Simulation summary

Within DFT (PBE), AgAl in No. 187 (uniaxial strain ε = +2.4% along [0001]) (remark: without LO-TO splitting) is found to have a highest optical phonon frequency at Γ of 233 cm^-1. Within PET-MAD-S 1.6 (machine-learned potential), In2GaP2Sb in No. 156 is found to have a formation enthalpy of -0.3 eV/atom.